Computed values

Formula	Symmetry	Case	Method	Result
Bi2 O1 S2	-	two-dimensional (2D) nanosheet	GGA-PBEsol	unit cell dimension a 3.915 Å; vertical distance between the top and bottom atoms 11.12 Å
tetragonal Al5 Ni4 Pt1 (110)	No. 123	4.1 Å thick	r²SCAN	E_vac − E_F 4.90 eV
HfSiO4	Pmn21	-	MACE-MPA-0+D3(BJ) (machine-learned potential)	K_0 237 GPa
trigonal Hf1 S1 Se1	No. 156	two-dimensional (2D) nanosheet, 2-layer	optB88-vdW	cleaving energy 0.37 J/m^2
TiS2	P-3m1	sheet, 2 layers	PBE+D3(BJ)	cleaving energy 0.56 J/m^2
rhombohedral O6 S1 W1	No. 148	-	GGA-PBE	calculated bandgap energy 1.91 eV
orthorhombic Cd2 F6 Hg1	No. 71	-	GLLB-SC	electron effective mass 0.48 m₀
trigonal Ca1 Mg2 Sb2 (0001)	No. 164	14.9 Å thick	GGA-PBE	ionization energy 3.62 eV